DFT results

Na3H2At [I4/mmm, #139], under biaxial strain of +2% in the (001) plane, other dimensions fixed; WC; calculated minimum direct energy gap: 3.346 eV